First-principles data

[r2SCAN+SOC] Zr4InGeN2 (P-6m2), (11-20) surface, 4.9 Å film: work function = 3.29 eV
[HSE06] BaLaCuO4 (I4mm): average DOS within approximately ±0.4 eV of the Fermi level = 0.203 states/eV per atom
[rigid-ion Morse (force field)] Mg2SiGeO6 (Cm, monoclinic) (remark: doubtful: it relaxed to a cell whose proportions differ from the given one's by over 8%): volume per atom = 10.5 Å³ per atom
[r²SCAN] L21 HfNi2Sn(110) surface, 4.4 Å thin film: mean NN distance = 2.556 Å, separation of the film's two opposite outermost atomic planes = 2.561 Å, shortest interatomic distance = 2.525 Å
[optB86b-vdW] AlSBr (C2/m, monoclinic), Cd replacing Al (CdAl), substituted fraction x = 1/12: M_tot per cell = 1.002 Bohr magnetons, largest atomic spin magnetic moment = 0.346 Bohr magnetons
[PBEsol] In4AlAs2Sb3 (Imm2), (100) surface, 8.9 Å film: theoretical min. direct gap = 0.688 eV
[r²SCAN] NiIn5 (I4/mcm, tetragonal), neutral Ni vacancy defect (VNi), in the indium-rich limit, using a cell of 24 atoms: defect formation energy = 0.29 eV
[PBEsol] Ca3Pd2Sn3 (C2/m, monoclinic): average DOS within approximately ±0.2 eV of the Fermi level = 0.432 states/eV per atom, shear modulus (VRH average) = 26.77 GPa, Young's modulus (Voigt–Reuss–Hill average) = 68.43 GPa, Poisson's ratio νH in the Hill approximation = 0.278, aggregate compressional wave velocity VP = 3.840 km s⁻¹, speed of sound (shear waves, polycrystal) = 2.130 km s⁻¹
[r2SCAN+D3(BJ)-ATM] Zr2TaSnSe8 (Pm), sheet, 1 layer: cleaving energy = 0.29 J/m2
[PBEsol] SrTiO3 (Amm2, orthorhombic) (remark: doubtful): length of lattice vector b = 5.513 Å, unit-cell parameter c = 5.516 Å
[PBEsol] MgPt6Pd (Fm-3m, cubic), neutral Pd antisite on the Mg site (PdMg), 32-atom supercell, referenced to the pure elements (remark: doubtful): defect formation energy = 2.46 eV
[r²SCAN] α′-Ag3In(311) surface, 5.0 Å thin film (remark: doubtful): average DOS within approximately ±0.2 eV of the Fermi level = 0.269 states/eV per atom
[r2SCAN+SOC] ZnTa2SO5 (Pm), far pair: pair binding energy (negative = bound) = -0.312 eV
[r²SCAN] MgCd2Zn3S6 (P3m1, trigonal), neutral Mg antisite on the Zn site (MgZn) (site 2 of 3), cell size N_atoms = 48: mean outward displacement of first-shell atoms from the defect site = 0.072 Å, greatest distance moved by any host atom = 0.077 Å
[HSE06] Mn2CoAl (F-43m, cubic) (remark: doubtful: the moment doesn't fit the electron count, so bands are partly filled on this k-mesh): theoretical energy gap between occupied and unoccupied states = 0.000 eV, largest atomic spin magnetic moment = 3.738 Bohr magnetons
[r²SCAN] Ta5Mo4Co (P4/mmm, tetragonal): theoretical band gap = 0.00 eV
[rVV10] Sn2InSbTe5 (Cmc21, orthorhombic), freestanding sheet, 1-layer-thick film: EA = 4.20 eV
[HSE06] IrRh3(111) surface (Pm-3m, cubic), 6.6 Å thin film: theoretical band gap = 0.00 eV
[MACE-MPA-0 (machine-learned potential)] Nb3Te4 (P63/m, hexagonal), Mo replacing Nb (MoNb), substituted fraction x = 1/12: substitutional energy = 1.14 eV
[r²SCAN] GeSiO4 (I-4, tetragonal), In replacing Si (InSi), with 12.5% indium: M_tot per cell = 1 Bohr magnetons, largest atomic spin magnetic moment = 0.168 Bohr magnetons
[HSE06] AlBiS2 (R-3m), (11-20) surface, 7.0 Å film: theoretical band gap = 0.62 eV
[PBEsol] Y3Ag2In(101) surface (P4/mmm, tetragonal), 6.8 Å thin film: average DOS within approximately ±0.2 eV of the Fermi level = 0.991 states/eV per atom
[r2SCAN+rVV10+SOC] α-SrCN2, Ba replacing Sr (BaSr), substituted fraction x = 1/8 (remark: doubtful: it includes the strain energy of another functional's geometry): substitutional energy = 0.27 eV
[PBEsol+DMFT] Fe3CuSb4Te4 (Pm) (remark: not the ground state): theoretical band gap = 0.00 eV
[HSE06] In3Sn (P4/mmm, tetragonal), Ge replacing Sn (GeSn), substituted fraction x = 1/8: substitutional energy = 0.47 eV
[r2SCAN+D3(BJ)] RhSeSO8 (Cm, monoclinic): magnetic moment = 0.09 μB/atom
[r²SCAN] YB6 (Pm-3m), Ga substituting for B, 1 in 24: substitutional energy = 3.44 eV
[SOGGA] Mo2Ga2C (P63/mmc, hexagonal), Al replacing Mo (AlMo), with 8.33% aluminum: average DOS within approximately ±0.4 eV of the Fermi level = 0.422 states/eV per atom
[HISS] ZnAl2SnO6 (R3, rhombohedral), Ge replacing Sn (GeSn), substituted fraction x = 1/4: theoretical maximum gap around the Fermi energy = 6.155 eV, theoretical energy gap between occupied and unoccupied states = 6.155 eV
[HSE06] Mg2Zr2Zn (I4/mmm): volume per atom = 20.7 Å³ per atom
[LDA] Cr2GaC MAX phase (P63/mmc), Hg substituting for Ga, 1 in 8: average DOS within approximately ±0.4 eV of the Fermi level = 1.036 states/eV per atom, M_tot per cell = 0.014 Bohr magnetons, largest atomic spin magnetic moment = 0.037 Bohr magnetons
[WC] TaPt (P4/nmm, tetragonal): average DOS within approximately ±0.2 eV of the Fermi level = 0.480 states/eV per atom, mean Fermi speed = 5.140 10⁵ m/s